Compound  Symmetry  Case  Theory  Remark  Energy relative to the C2/m structure [meV/atom]
As₂SeTe₂  R3̄m  -  PBE+D3  doubtful: it includes the strain energy of another functional's geometry  -92.44
ilmenite CdSnO₃  -  -  SevenNet-0 (machine-learned potential)  -  -87.67
B2 CoFe  -  -  r2SCAN meta-GGA  doubtful: it includes the strain energy of another functional's geometry  -88.12
TiNbN2  I41/amd  -  PET-OMAD-S (machine-learned potential)  -  6.75
NiFe  R-3m  -  EAM (force field)  -  -11.79
Sr2InTaO6  P21/c  -  DFT-LDA  doubtful: it includes the strain energy of another functional's geometry  -5.51
Ta₂S₅  Pbam  -  RPBE  doubtful: it includes the strain energy of another functional's geometry  25.43
LiAsSe₂  C2/m  started as P-1  PBE+D3  -  0.00
paraelectric LiNbO3  R-3c  -  DFT (PBE)  doubtful: it includes the strain energy of another functional's geometry  -6.89
Mg₃ZnO₄  R3̄m  -  r2SCAN meta-GGA  doubtful: it includes the strain energy of another functional's geometry  2.92
cubic Ba2BiTaO6  Fm-3m  -  MACE-MPA-0+D3(BJ) (machine-learned potential)  -  18.12
CaIrO3-type Ga₂O₃  Cmcm  -  r2SCAN meta-GGA  doubtful: it includes the strain energy of another functional's geometry  275.2
BiI  Fm3̄m  -  SCAN  doubtful: it includes the strain energy of another functional's geometry  610.8
TiCu  P4/mmm  -  r2SCAN meta-GGA  doubtful: it includes the strain energy of another functional's geometry  -111.6
Se  Pm-3m  -  PBE+D3(BJ)  -  2.23
InGa  R-3m  -  DFT (PBEsol)  -  -2.51
ScGaO₃  P6₃/mmc  -  r2SCAN meta-GGA  -  -82.11
PdNi  R3̄m  -  DFT-LDA  doubtful: it includes the strain energy of another functional's geometry  38.92
InSn  Pm3̄m  -  MACE-MPA-0 (machine-learned potential)  doubtful  15.89
anatase-type ZrO₂  -  -  MACE-MPA-0 (machine-learned potential)  -  -29.81
BiS₂  Pa3̄  -  PBE+D3(BJ)  -  294.4
MgGeO₃ ilmenite  -  -  DFT (PBEsol)  -  -113.2
M'-YTaO₄  P2/c  -  DFT (PBE)  -  -53.22
Mn₂P₂O₇  C2/m  started as C2  DFT (PBEsol)  not the ground state; doubtful: it includes the strain energy of another functional's geometry  0.01
Al₂Cu  P4/mmm  -  PET-MAD-S 1.6 (machine-learned potential)  -  39.81
MgZnO₂  P3m1  -  DFT (PBE)  -  -38.93
ZrTiC₂  P4/mmm  -  PET-OMAD-S (machine-learned potential)  -  27.24
MgAg₂  Cmcm  -  PET-OMAD-S (machine-learned potential)  -  -67.46
TaAl  Pm3̄m  -  PET-OMAD-S (machine-learned potential)  -  214.8
TaTe₂  Pa3̄  -  r2SCAN+rVV10  doubtful: it includes the strain energy of another functional's geometry  414.8
tetradymite-type Sb2SeTe2  R-3m  -  PBE+D3(BJ)  -  -50.59
IrCu  R-3m  -  PW91  doubtful: it includes the strain energy of another functional's geometry  -361.4